When FeAu (P4/mmm) is calculated with GAM, the cell volume per atom is 15.9 Å³ per atom.

We ran DFT (LDA) on strontium hafnium sulfide (I4/mcm) and found that its cell volume per atom is 22.2 Å³ per atom.

We ran PET-OMat-S (machine-learned potential) on Mo3Ru4Ti (I4/mmm) and found that its cell volume per atom is 14.9 Å³ per atom.

We ran DFT-r2SCAN on NbAgSi2 (P4/nmm) and found that its cell volume per atom is 15.6 Å³ per atom.